Computed values

According to RPBE, substitutional P on Ti sites at the (131) twin boundary in C54 TiSi2 (1.37 solute atoms per nm², with a the shortest axis and c the longest) (remark: not checked against measurements) has a lowest segregation energy relative to the same kind of site in bulk TiSi2 (negative if bound) of -1.06 eV.